Q: What does r²SCAN give for AmZn3As3 (P63/mmc)?
A: The density of states at the Fermi level with spin-orbit coupling is 0.36 per eV per atom.

Q: What does r²SCAN give for HfVIrAl (F-43m)?
A: The average spin moment ms per V site including the moments it induces is 3 μB.